Calculated properties

At the GGA-PBE level, a 2D sheet of FeSbSe4 (remark: not the ground state) shows an E_vac − E_F of 5.04 eV. At the GGA-PBEsol level, a 2D sheet of carbon (C) (ΔL/L_0 = +4% along the in-plane direction orthogonal to a shortest lattice vector, other dimensions clamped) (remark: doubtful) shows an E_vac − E_F of 4.47 eV. At the GGA-PBE level, a 2D sheet of HfSnS2Se2 (+3% in-plane uniaxial strain perpendicular to the shortest lattice vector) (remark: doubtful) shows an E_vac − E_F of 5.80 eV. According to GGA-PBE, a sheet of MoReSe4 has an E_vac − E_F of 4.30 eV. According to GGA-PBEsol, a 2D sheet of CoMnBr4 has an E_vac − E_F of 5.66 eV. According to GGA-PBE, a 2D sheet of RuPd4AlI2 (ε_biax = +3% in plane) has an E_vac − E_F of 4.76 eV. According to HSE03, a 2D sheet of chromium antimony trisulfide (CrSbS3) (ε_biax = +2.4% in plane) (remark: doubtful: this k-mesh is coarse for a metal) has an E_vac − E_F of 5.22 eV. At the GGA-PBE level, a 2D sheet of tantalum dioxide (TaO2) shows an E_vac − E_F of 5.39 eV. At the WC level, a 2D sheet of VMoSe3Te (remark: doubtful) shows an E_vac − E_F of 5.43 eV. According to r²SCAN, a 2D sheet of TaWTe4 (ε_biax = +3% in plane) has an E_vac − E_F of 5.01 eV. According to GGA-PBEsol, a 2D sheet of FeCoTe2 (ε_biax = +2.25% in plane) (remark: doubtful) has an E_vac − E_F of 4.01 eV. According to GGA-PBE, a 2D sheet of TeMoO6 (lattice parameters set to WMoO6 values) (remark: doubtful) has an E_vac − E_F of 9.37 eV.